Calculated properties

formula; symmetry; method; result
Ta2InB; P63/mmc, hexagonal; r2SCAN; "absorptive part of the interband relative permittivity at 0.5 eV 27; absorptive part of the interband relative permittivity at 0.75 eV 33; absorptive part of the interband relative permittivity at 1 eV 29; absorptive part of the interband relative permittivity at 1.25 eV 26; absorptive part of the interband relative permittivity at 1.5 eV 22; absorptive part of the interband relative permittivity at 2 eV 16"
Cu2AgAu2Zn2; C2/m, monoclinic; r2SCAN; "absorptive part of the interband relative permittivity at 0.5 eV 103; absorptive part of the interband relative permittivity at 0.75 eV 80; absorptive part of the interband relative permittivity at 1 eV 35; absorptive part of the interband relative permittivity at 1.25 eV 18; absorptive part of the interband relative permittivity at 1.5 eV 9.8; absorptive part of the interband relative permittivity at 2 eV 4.9"
RhTi2S4; C2/m, monoclinic; r2SCAN; "absorptive part of the interband relative permittivity at 0.5 eV 40; absorptive part of the interband relative permittivity at 0.75 eV 39; absorptive part of the interband relative permittivity at 1 eV 27; absorptive part of the interband relative permittivity at 1.25 eV 20; absorptive part of the interband relative permittivity at 1.5 eV 18; absorptive part of the interband relative permittivity at 2 eV 13"
BaMgAu2; Pnma, orthorhombic; r2SCAN; "absorptive part of the interband relative permittivity at 3 eV 6.2; absorptive part of the interband relative permittivity at 5 eV 4.5"
Y2ScGaN; P4/mmm, tetragonal; r2SCAN; "absorptive part of the interband relative permittivity at 0.5 eV 0.01; absorptive part of the interband relative permittivity at 0.75 eV 0.41; absorptive part of the interband relative permittivity at 1 eV 3.1; absorptive part of the interband relative permittivity at 1.25 eV 15; absorptive part of the interband relative permittivity at 1.5 eV 21; absorptive part of the interband relative permittivity at 2 eV 30"
Hf2Ir6B; Fm-3m, cubic; r2SCAN; "absorptive part of the interband relative permittivity at 3 eV 28; absorptive part of the interband relative permittivity at 5 eV 13"
MnCoRh4Ga2; P4/mmm, tetragonal; r2SCAN; "absorptive part of the interband relative permittivity at 3 eV 16; absorptive part of the interband relative permittivity at 5 eV 6.6"
LaCo2Si; P63/mmc; r2SCAN; "absorptive part of the interband relative permittivity at 3 eV 10; absorptive part of the interband relative permittivity at 5 eV 6.3"